DFT results

At the r²SCAN+rVV10 level, the band of the Si-O stretch of OH bonded to Hf and Si (one mode per cell) at the reacting site before the step O-HfI3* + NH3 → O-HfI2(NH2)* + HI (earlier: HfI4 binds at O-H and loses I as HI) on SiO2(101) (α-cristobalite, 4.9 single silanols/nm²) (1.6 nm² supercell) shows an average interatomic distance in the bonds that stretch of 1.679 angstrom and a Cartesian force constant of the bonded pair projected onto the bond axis of 18.0 eV/Å².